Computed values

According to HSE06@PBE, AlBO3 [R-3c] (on the lattice of GaBO3) has a calculated VBM–CBM gap of 6.94 eV.

According to PBE0, InN (indium nitride) (+1.5% (0001) biaxial strain) has a calculated VBM–CBM gap of 1.32 eV. Measurements on unstrained InN (P63mc) find a band gap of 0.7 eV (300 K, direct).

According to HSE06@PBE, HgLi2GeO4 [C222_1] has a calculated VBM–CBM gap of 3.00 eV.

According to DFT-LDA, SiC (silicon carbide) [P3m1] has a calculated VBM–CBM gap of 1.69 eV. As measured, SiC (4H, P63mc) has a band gap of 3.26 eV (indirect).